DFT results

grain-boundary Zr in fcc Cu (Σ19 symmetric tilt, (331) plane, [1-10] axis), solute swapped for a Cu atom 2.3 Å from the plane of the boundary, one per 1.11 nm² of boundary area by r2SCAN meta-GGA (remark: this method missed its lab check) -> energy of the segregated solute minus that of the solute on a substitutional site in bulk Cu -0.72 eV